Simulation summary

formula	symmetry	case	measured	method	remark	result
NaGdSe<sub>2</sub>	No. 166	-0.8% biaxial strain in the (0001) plane	-	HSE06 hybrid DFT	-	maximum local spin moment 7.034 μ_B; total energy per atom referenced to zero strain 1.030 meV per atom; average of the two in-plane principal stresses (tension taken as positive) -0.798 GPa
Zn4SSeTe2	Amm2	-	-	GGA-PBEsol	doubtful	mean electronic dielectric constant ε<sub>∞</sub> 8.128; direction-averaged n(0) 2.851
YNi<sub>2</sub>Zn	No. 166	-	-	SevenNet-l3i5 (machine-learned potential)	-	second-order elastic constant C<sub>44</sub> 25.18 GPa; ν (Hill average) 0.349; polycrystalline longitudinal elastic wave velocity v<sub>l</sub> 4.675 km/s; transverse elastic wave velocity in the polycrystal 2.250 km/s; θ<sub>D</sub> from elastic constants 293.3 K
WMo<sub>3</sub>S<sub>6</sub>Te<sub>2</sub>	No. 156	+2.4% biaxial strain in the (0001) plane, other dimensions held	-	r2SCAN+rVV10	-	total energy per atom referenced to zero strain 17.36 meV per atom; average of the two in-plane principal stresses (tension taken as positive) 5.568 GPa
ScSb<sub>3</sub>Se<sub>4</sub>Te<sub>2</sub>	No. 6	-	-	rev-vdW-DF2	-	hole conductivity effective mass (directional harmonic mean) 0.165 m_e
KAlS3	Cmc21	on the lattice of KTlS3	-	PBE0-1/3	-	computed band gap 2.49 eV
CaMnRhP2	I-4m2	-1% uniaxial strain along [100]	-	r2SCAN meta-GGA	-	lowest optical phonon frequency at Γ (imaginary shown as negative) 172.1 1/cm
ScTiAg<sub>4</sub>Al<sub>2</sub>	No. 123	-	-	PET-OMat-S (machine-learned potential)	-	volume per atom 17.3 Å³/atom
HgZn<sub>3</sub>STe<sub>3</sub>	No. 160	-	-	r2SCAN meta-GGA	doubtful: the gap is so narrow that the bands may be crossed or inverted	computed min. direct gap 0.100 eV
beta-Ga2O3	C2/m	-	formation enthalpy -260.3 kcal/mol (β, 298 K)	r2SCAN+D3(BJ)-ATM	-	enthalpy of formation -2.12 eV atom⁻¹
NaBeP	No. 187	-	-	GGA-PBEsol	-	hole conductivity effective mass (directional harmonic mean) 0.590 m_e; shear modulus (VRH average) 34.90 GPa; polycrystalline Young's modulus (Hill) 85.93 GPa; second-order elastic constant C<sub>11</sub> 178.0 GPa; second-order elastic constant C<sub>12</sub> 41.49 GPa
SrBa<sub>2</sub>PbTeSe<sub>3</sub>	No. 6	-	-	evGW0@r2SCAN	-	computed band gap 3.23 eV
Y<sub>2</sub>AsTe	No. 160	-	-	GGA-PBEsol	-	electron-phonon resistivity at 300 K 35.5 uOhm cm
Ti<sub>3</sub>CoIr<sub>2</sub>Al<sub>6</sub>	No. 65	at 10 GPa	-	GGA-PBEsol	-	lowest optical phonon frequency at Γ (imaginary shown as negative) 113.5 1/cm
TiNb2Al9	Fmmm	at 5 GPa	-	GGA-PBEsol	-	volume per atom 15.1 Å³/atom
SrMoIr	P4/nmm	-	-	SCAN	-	mean density of states in a window of roughly ±0.2 eV centred on E<sub>F</sub> 0.820 states/eV per atom
TaVAl	No. 74	-	-	MACE-MPA-0 (machine-learned potential)	-	frequency of the highest optical mode at Γ in the computed cell 441.1 1/cm
Ca<sub>6</sub>HfSe<sub>2</sub>S<sub>6</sub>	No. 225	-	-	AK13	-	mean electronic dielectric constant ε<sub>∞</sub> 4.199; direction-averaged n(0) 2.049; optical birefringence (extraordinary minus ordinary) 0.000
ordered GeS<sub>0.2</sub>Se<sub>0.2</sub>Te<sub>0.6</sub>	Cm	+2% biaxial strain in the (001) plane, other dimensions held	-	PET-OMAD-S (machine-learned potential)	-	total energy per atom referenced to zero strain 5.080 meV per atom; average of the two in-plane principal stresses (tension taken as positive) 1.638 GPa
ZrCu<sub>2</sub>Al	No. 194	-	-	MS0	-	mean density of states in a window of roughly ±0.2 eV centred on E<sub>F</sub> 0.350 states/eV per atom
Pb<sub>2</sub>Ge<sub>3</sub>C	No. 8	-	-	GGA-PBEsol	-	lowest optical phonon frequency at Γ (imaginary shown as negative) 38.10 1/cm
MgV<sub>2</sub>O<sub>2</sub>F<sub>8</sub>	No. 12	-	-	rVV10	-	shear modulus (VRH average) 9.41 GPa; polycrystalline Young's modulus (Hill) 25.01 GPa; ν (Hill average) 0.329
In<sub>3</sub>Al<sub>2</sub>AsSb<sub>4</sub>	No. 160	+2% biaxial strain in the (10-10) plane	-	r2SCAN meta-GGA	without LO-TO splitting	highest phonon wavenumber at q = 0 (without LO–TO splitting) 338 1/cm
CdY<sub>3</sub>N	No. 221	-	-	r2SCAN meta-GGA	without LO-TO splitting	highest phonon wavenumber at q = 0 (without LO–TO splitting) 351 1/cm
Hf<sub>2</sub>SnS<sub>3</sub>Se<sub>3</sub>	No. 156	-1.5% biaxial strain in the (0001) plane	-	DFT-LDA	-	computed band gap 0.00 eV
L12 FePt<sub>3</sub>	No. 221	+1.6% biaxial strain in the (001) plane, other dimensions held	unstrained FePt3 (Pm-3m): ordered moment 3.3 μB (for Fe)	WC	not the ground state	mean density of states in a window of roughly ±0.2 eV centred on E<sub>F</sub> 1.143 states/eV per atom; mean Fermi speed 2.986 10⁵ m/s; spin polarisation near the Fermi level -38.61 %; maximum local spin moment 3.201 μ_B
SrPd2In	P63/mmc	+0.5% uniaxial strain along [11-20]	-	r2SCAN meta-GGA	-	lowest optical phonon frequency at Γ (imaginary shown as negative) 36.74 1/cm
HfNi<sub>2</sub>Si<sub>2</sub>	No. 139	-2% uniaxial strain along [001]	-	r2SCAN meta-GGA	-	volume per atom 13.3 Å³/atom
KGaSnS<sub>4</sub>	No. 82	+1.5% biaxial strain in the (001) plane, other dimensions held	unstrained KGaSnS4 (cubic, Pa-3): band gap 2.1 eV	GGA-PBEsol	-	computed band gap 2.36 eV
AsSeCl	No. 11	-	-	r2SCAN+D3(BJ)	-	lowest optical phonon frequency at Γ (imaginary shown as negative) 16.13 1/cm
HfWC	No. 157	-	-	r2SCAN meta-GGA	-	mean density of states in a window of roughly ±0.2 eV centred on E<sub>F</sub> 0.413 states/eV per atom
Li<sub>2</sub>BaSrSb<sub>2</sub>	No. 115	-	-	DFT-LDA	-	enthalpy of formation -0.81 eV atom⁻¹